| Crystal | Symmetry | System | Method | Remark | Result |
|---|---|---|---|---|---|
| a-Al2O3/a-In3GaZn2O8 stack | - | O vacancy with added F (charge +1; 1.8 Å into the amorphous Al2O3 from the interface; nearest its centre are F at 0.0 Å, Al at 1.8 Å and Al at 1.9 Å) in a stack | PBEsol on HSE06 geometries | atoms' shifts narrowly missed their lab check; one small model of the interface; includes a wider rearrangement of the stack | defect-induced initial-state Zn 2p core-level shift for one atom 3.4 Å from the defect center 0.05 eV; defect-induced initial-state Al 2p core-level shift for one atom 3.4 Å from the defect center 0.09 eV; defect-induced initial-state O 1s core-level shift for one atom 3.5 Å from the defect center 0.31 eV; defect-induced initial-state O 1s core-level shift for one atom 3.6 Å from the defect center 0.02 eV |
| amorphous InGaZnO_x (In/Ga/Zn molar ratio 1/4/1) | - | Ga atom (bonded to 4 O at 1.81 to 1.91 Å), pristine structure from quench run 5 | r²SCAN with semicore states | such values missed their lab check; a learned potential made the glass | gallium-71 quadrupolar coupling C_Q 20.4 MHz |
| OH-terminated α-cristobalite SiO2(101) with 4.9 single Si-OH groups per nm² | - | band of the torsion of OH bonded to Mo (mixed with the motion of the slab's own bonds; one mode per cell) at the reacting site after the step O-MoCl4* + H2O → O-MoCl3(OH)* + HCl (earlier: MoCl5 binds at O-H and loses Cl as HCl), computational cell 1.6 nm² in area | r²SCAN+rVV10 | such values missed their lab check in r2SCAN+rVV10; the product may have lower forms; less sure, as it couples to atoms that were held | vibrational frequency in the harmonic approximation 782 cm⁻¹; harmonic vibrational frequency upon H-to-D isotopic substitution 569 cm⁻¹ |
| bare Ge(100) in the p(2×2) buckled-dimer reconstruction | - | surface Ge atom (bonded to 3 Ge, and to P of the adsorbate; 0.5 Å below the adsorbate-free surface's top heavy atom) beside reacted PCl3 (split into Cl2P (on Ge) and Cl (on Ge)), coverage 0.78 × 10¹⁴ cm⁻² | r²SCAN ΔSCF on r²SCAN+rVV10 geometries | its lab check passed, but had no case like this; a 3p hole stands in for the 3d one; other products may be lower | Ge 3d5/2 BE (vs. E_vac of the adsorbate-free surface, one-point calibration to experiment) 33.97 eV; binding energy offset of the germanium 3d5/2 photoemission peak from the substrate's own peak 0.17 eV; initial-state contribution to the Ge 3d5/2 core-level shift relative to the substrate peak 0.12 eV; final-state contribution to the Ge 3d5/2 core-level shift relative to the substrate peak 0.05 eV |
| hydroxylated α-Al2O3(0001), with 15.3 bridging OH per nm² | - | C atom (in a molecule with no bond to the surface; bonded to O and Ru; one of 3 alike) of intact adsorbed tricarbonyl(2,3-dimethylbutadiene)ruthenium, coverage 0.73 per nm² | r²SCAN ΔSCF on r²SCAN+rVV10 geometries | not checked against measurements | core-level C 1s binding-energy shift (relative to C bonded to O and Ru in gaseous Ru(dmbd)(CO)3) -1.25 eV; initial-state part of the C 1s shift (relative to C bonded to O and Ru in gaseous Ru(dmbd)(CO)3) -0.60 eV; final-state (screening) part of the C 1s shift (relative to C bonded to O and Ru in gaseous Ru(dmbd)(CO)3) -0.65 eV |
| RhAl | Pm-3m | vacancy-mediated Re diffusion, Rh sublattice, paired with V_Rh, rich limits at the elemental references or the onset of spontaneous vacancy formation, other compounds not considered | r2SCAN | this method missed its lab check; diffusion in real samples may be far faster | activation energy of diffusion with equilibrium vacancies, Rh-rich 6.49 eV; activation energy of diffusion with equilibrium vacancies, Al-rich 4.71 eV |
| surface reaction AlH2* + NiCl2* ⟶ AlH2Cl* + NiCl* on the Al-terminated NiAl(100) slab | - | - | optB88-vdW//rev-vdW-DF2 | this method puts whole depositions too far uphill | reaction energy for separately adsorbed reactants and products 0.03 eV |
| P substituting for S in an isolated 2H-MoS2 monolayer biaxially stretched by 4% | - | - | r²SCAN+rVV10 | a lower bound, as the guest's own compounds aren't counted; not checked against measurements | formation energy for q = 0, Mo-rich, with μ_P set by black P 0.41 eV; formation energy for q = 0, S-rich, with μ_P set by black P 1.73 eV |
| zinc-blende BN | - | Mg_B-Mg_B associate, most favourable atomic arrangement for each defect charge | HSE06 | the pair may not be bound; not checked against measurements | defect level E(-1/-2) − Ev, hydrostatic strain with ΔV/V₀ = -1.5% 1.911 eV; defect level E(-1/-2) − Ev, hydrostatic strain with ΔV/V₀ = +1.5% 1.856 eV; ε(-1/-2) − E_VBM at -2% (001) biaxial strain, lowest-energy orientation 1.891 eV; ε(-1/-2) − E_VBM at +2% (001) biaxial strain, lowest-energy orientation 1.671 eV; ε(-1/-2) − E_VBM for the lowest-energy orientation under [110] uniaxial stress at -1% strain 1.915 eV; ε(-1/-2) − E_VBM for the lowest-energy orientation under [110] uniaxial stress at +1% strain 1.865 eV |
| ZnO | - | Cu_Zn-Li_Zn associate, charge -1, spin 1/2, about Cs symmetry, nucleus: O with 1 Cu at 1.86 Å, 2 Zn at 1.94 Å and 1 Li at 2.03 Å, 1.86 Å from the atom with the most spin | r²SCAN on HSE06 geometries | - | e²qQ/h for ¹⁷O 3.63 MHz; integrated spin magnetization in the atom's Voronoi volume 0.155 electrons |
| amorphous In-Ga-Zn oxide (In:Ga:Zn = 1:2:1) | - | O atom (bonded to 1 In and 2 Ga at 1.86 to 2.21 Å), defect-free, quenched sample 6 | r²SCAN with semicore states | such values missed their lab check; a learned potential made the glass | electric quadrupole coupling constant C_Q of the O-17 nucleus 4.48 MHz |
| gas-phase dissociation LaH(tBu)2⁺ → LaH(tBu) + tBu⁺ | - | - | ωB97M-V//ωB97X-D3(BJ) | not checked against measurements | D(0 K) 2.98 eV |